Computed values

Task: estimate the r2SCAN+rVV10 result for Al₀.₇₅Sc₀.₂₅N with 12.5% cation-site Lu doping in the layered-hexagonal (h-BN-type) phase, layers held planar (stress-free, one quasi-random Al30Sc12Lu6N48 cell).
Answer: effective coordination number of Al 4.5, mean bond length of Al 1.982 Å, effective coordination number of Lu 4.9, mean bond length of Lu 2.187 Å, effective coordination number of Sc 4.8 and mean bond length of Sc 2.121 Å

Task: estimate the r2SCAN+rVV10 result for calcium and titanium co-doped zinc blende AlN, 8.33 at.% Ca and 8.33 at.% Ti on the cation sublattice (stress-free, one quasi-random Al40Ca4Ti4N48 cell).
Answer: effective coordination number of Al 4.0, mean bond length of Al 1.900 Å, effective coordination number of Ti 3.9, mean bond length of Ti 1.922 Å, effective coordination number of Ca 4.0 and mean bond length of Ca 2.240 Å

Task: estimate the r2SCAN+rVV10 result for rock salt AlN with Ca on 12.5% of the cation sites and Ge on 12.5% of the cation sites (stress-free, one quasi-random Al36Ca6Ge6N48 cell).
Answer: effective coordination number of Al 5.7, mean bond length of Al 2.047 Å, effective coordination number of Ge 5.7, mean bond length of Ge 2.034 Å, effective coordination number of Ca 5.9 and mean bond length of Ca 2.241 Å

Q: What does r2SCAN+rVV10 give for wurtzite Al₀.₇₅Sc₀.₂₅N with oxygen substituted on 6.25% of anion sites and a compensating cation-vacancy concentration of 2.08% of cation sites (stress-free, one quasi-random Al35Sc12N45O3 cell)?
A: The effective coordination number of Al is 4.0, the mean bond length of Al is 1.895 Å, the effective coordination number of Sc is 4.1, the mean bond length of Sc is 2.073 Å, the effective coordination number of N is 3.8 and the mean bond length of N is 1.927 Å.

Q: What does r2SCAN+rVV10 give for Al-doped polar orthorhombic Hf₀.₅Zr₀.₅O₂ (Pca2₁) with Al on 18.8% of cation sites and charge-compensating vacancies on 4.69% of O sites (stress-free, one quasi-random Hf13Zr13Al6O61 cell)?
A: The effective coordination number of Al is 4.5, the mean bond length of Al is 1.848 Å, the effective coordination number of Hf is 6.3, the mean bond length of Hf is 2.110 Å, the effective coordination number of Zr is 6.6 and the mean bond length of Zr is 2.137 Å.

Task: estimate the r2SCAN+rVV10 result for Al-doped, O-deficient tetragonal ZrO₂ (P42/nmc) with Al on 6.25% of cation sites and compensating vacancies on 1.56% of O sites (clamped to the polar phase's (001) plane at 0% biaxial strain, in its own lowest orientation, one quasi-random Zr30Al2O63 cell).
Answer: effective coordination number of Al 4.0, mean bond length of Al 1.813 Å, effective coordination number of Zr 6.3, mean bond length of Zr 2.138 Å, effective coordination number of O 3.1 and mean bond length of O 2.111 Å

Task: estimate the r2SCAN+rVV10 result for sphalerite-type AlN with B occupying 16.7% of the cation sublattice (stress-free, one quasi-random Al40B8N48 cell).
Answer: effective coordination number of Al 4.0, mean bond length of Al 1.877 Å, effective coordination number of B 3.9, mean bond length of B 1.655 Å, effective coordination number of N 3.7 and mean bond length of N 1.817 Å

Q: What does r2SCAN+rVV10 give for Sc-substituted wurtzite AlN (8.33% cation-site substitution) ((0001) film at -1% biaxial strain, one quasi-random Al44Sc4N48 cell)?
A: The effective coordination number of Al is 4.0, the mean bond length of Al is 1.885 Å, the effective coordination number of Sc is 4.0, the mean bond length of Sc is 2.044 Å, the effective coordination number of N is 3.9 and the mean bond length of N is 1.893 Å.

Task: estimate the r2SCAN+rVV10 result for Al:HfO₂ in the antipolar Pbca phase, 6.25 cation% Al, with compensating V_O on 1.56% of O sites (clamped to the polar phase's (001) plane at -1% biaxial strain, in its own lowest orientation, one quasi-random Hf30Al2O63 cell).
Answer: effective coordination number of Al 5.7, mean bond length of Al 1.959 Å, effective coordination number of Hf 6.7, mean bond length of Hf 2.121 Å, effective coordination number of O 3.4 and mean bond length of O 2.108 Å

Task: estimate the r2SCAN+rVV10 result for monoclinic (P21/c) Hf₀.₅Zr₀.₅O₂ with Al on 12.5% and Ge on 6.25% of cation sites and compensating vacancies on 3.12% of O sites (stress-free, one quasi-random Hf13Zr13Al4Ge2O62 cell).
Answer: effective coordination number of Al 4.8, mean bond length of Al 1.876 Å, effective coordination number of Hf 6.4, mean bond length of Hf 2.111 Å, effective coordination number of Zr 6.4 and mean bond length of Zr 2.124 Å

Task: estimate the r2SCAN+rVV10 result for layered hexagonal (held flat) Al0.75Sc0.25N with In on 8.33% of the cation sites (stress-free, one quasi-random Al32Sc12In4N48 cell).
Answer: effective coordination number of Al 4.5, mean bond length of Al 1.972 Å, effective coordination number of In 4.8, mean bond length of In 2.157 Å, effective coordination number of Sc 4.8 and mean bond length of Sc 2.112 Å

Task: estimate the r2SCAN+rVV10 result for Gd-substituted wurtzite Al₀.₇₅Sc₀.₂₅N (16.7% cation-site substitution) (stress-free, one quasi-random Al28Sc12Gd8N48 cell).
Answer: effective coordination number of Al 3.9, mean bond length of Al 1.918 Å, effective coordination number of Gd 4.1, mean bond length of Gd 2.245 Å, effective coordination number of Sc 4.0 and mean bond length of Sc 2.098 Å

Q: What does r2SCAN+rVV10 give for Al₀.₇₅Sc₀.₂₅N in the NaCl (B1) structure with 6.25% zirconium on the metal sites and compensating metal vacancies on 2.08% of them (stress-free, one quasi-random Al32Sc12Zr3N48 cell)?
A: The effective coordination number of Al is 5.8, the mean bond length of Al is 2.063 Å, the effective coordination number of Sc is 5.9, the mean bond length of Sc is 2.165 Å, the effective coordination number of Zr is 5.9 and the mean bond length of Zr is 2.159 Å.

Q: What does r2SCAN+rVV10 give for wurtzite AlN with Lu on 33.3% of the cation sites ((0001) film at -3% biaxial strain, one quasi-random Al32Lu16N48 cell)?
A: The effective coordination number of Al is 4.0, the mean bond length of Al is 1.896 Å, the effective coordination number of Lu is 4.0, the mean bond length of Lu is 2.142 Å, the effective coordination number of N is 3.6 and the mean bond length of N is 1.939 Å.

Q: What does r2SCAN+rVV10 give for the nonpolar Pbcn phase of HfO₂ with 12.5% of the cations replaced by Al, 6.25% by Ge and 3.12% of the O atoms removed for charge neutrality (stress-free, one quasi-random Hf26Al4Ge2O62 cell)?
A: The effective coordination number of Al is 5.0, the mean bond length of Al is 1.889 Å, the effective coordination number of Hf is 5.7, the mean bond length of Hf is 2.073 Å, the effective coordination number of Ge is 4.8 and the mean bond length of Ge is 1.844 Å.

Task: estimate the r2SCAN+rVV10 result for P21/c HfO₂ with 3.12% of the cations replaced by Al and 3.12% by Ta (stress-free, one quasi-random Hf30AlTaO64 cell).
Answer: effective coordination number of Al 5.6, mean bond length of Al 1.963 Å, effective coordination number of Hf 6.7, mean bond length of Hf 2.123 Å, effective coordination number of Ta 6.5 and mean bond length of Ta 2.038 Å